* Cd₃(SeO₃)₂(SeO₄) (space group P2₁): DFT (r2SCAN) electron effective mass along the b axis 0.85 m0, m_e* at 9° from the (100) plane normal 1.3 m0, effective mass of electrons at an angle of 9° to the crystallographic c axis 2.1 m0
* KBaCuBr4 (space group P21/m): r2SCAN+rVV10 effective mass of electrons at an angle of 3° to the crystallographic c axis 0.35 m0, electron effective mass along the b axis 0.36 m0, m_e* at 3° from the (100) plane normal 0.46 m0